Simulation summary

Cs2ReF2I4 (I4/mmm) by BEEF-vdW -> largest spin moment on one atom 2.387 μB
K2FeRuO6 (R3m) by hybrid DFT (HSE06) -> largest spin moment on one atom 1.897 μB
MnRb2I6 (Fm-3m), lattice parameters set to K2MnI6 values by HSEsol -> largest spin moment on one atom 4.024 μB
C30H15IN9 (P1), at 4 GPa by HSE06+D3(BJ) (remark: doubtful: a missing or small moment may come from starting with too little spin, or none) -> largest spin moment on one atom 0.000 μB